- K3O3V (P213): DFT (r2SCAN) magnetic moment 0.00 Bohr magnetons per atom
- Cs2CuCrO4 (Cmc21): DFT (r2SCAN) magnetic moment 0.12 Bohr magnetons per atom
- As4MnZn7 (P-42m), at p = 1 GPa: DFT (PBE) magnetic moment 0.18 Bohr magnetons per atom
- Co3Mn3Sn2 (Amm2), -3% (001) biaxial strain, out-of-plane dimension fixed: DFT (PBEsol) magnetic moment 1.18 Bohr magnetons per atom